Computed values

| crystal | system | functional | remark | result |
|---|---|---|---|---|
| melt-quenched amorphous InGaZnO$_{4}$ (quench rate 3 K/ps) | O atom (bonded to 1 In, 1 Ga and 2 Zn; 2.86 Å from the defect) at interstitial H (charge -1; as H on metal; nearest metals Ga at 1.6 Å, Zn at 2.0 Å, Zn at 2.4 Å, Ga at 3.1 Å and Zn at 3.1 Å) | LAK on r2SCAN geometries | such values missed their lab check; a learned potential made the glass; usually not the lowest form at this charge | nuclear quadrupole coupling constant C_Q of ¹⁷O -2.60 MHz |
| amorphous In-Ga-Zn-O (In:Ga:Zn = 2:2:1) | O atom (bonded to 1 In, 1 Ga and 2 Zn; 3.90 Å from the defect) at interstitial H (charge -1; as H on metal; nearest metals Zn at 1.8 Å, In at 1.8 Å, Ga at 2.5 Å, Ga at 3.1 Å and In at 3.2 Å) | r2SCAN meta-GGA | such values missed their lab check; a learned potential made the glass; usually not the lowest form at this charge | nuclear quadrupole coupling constant C_Q of ¹⁷O -2.35 MHz; η$_{Q}$ 0.81 |